TaMoSi (P-62m), As substituting for Si (6-fold site), 1 in 9; r2SCAN+SOC; D(E) averaged from about 0.4 eV below to about 0.4 eV above E<sub>F</sub> 0.300 states/eV per atom
Ge4Si5C3 (P3m1); OFR2; D(E) averaged from about 0.4 eV below to about 0.4 eV above E<sub>F</sub> 0.162 states/eV per atom